1. GaCu2SrF8 (P-1, #2): r²SCAN+U quadrupole coupling size (Cu) 30.2 MHz, highest NQR line (Cu) 16.7 MHz, field gradient Vzz (Ga) -2.43 ×10²¹ V/m², field gradient's asymmetry (Ga) 0.95, quadrupole coupling size (Ga) 10.0 MHz, highest NQR line (Ga) 5.71 MHz
2. UTlTeO6 (Imma, #74): r2SCAN energy above hull 31 meV/atom, cohesive energy 5.00 eV/atom, density 7.05 g/cm³, formation energy with spin-orbit coupling -2.000 eV/atom
3. BiTlFr2I6 (Fm-3m, #225): HSE06 computed least direct gap 1.49 eV, computed band gap with spin-orbit coupling 0.16 eV, computed least direct gap with spin-orbit coupling 0.16 eV
4. C6H4CuN4O2 (P212121, #19): r²SCAN+rVV10 electron density of states mass 12 m_e, effective density of conduction states at 300 K 1.1e+21 per cm³, distance to the next conduction band of its spin 0.00 eV, distance to the conduction bottom of the other spin 1.51 eV, hole mass 13 m_e, hole density of states mass 8.5 m_e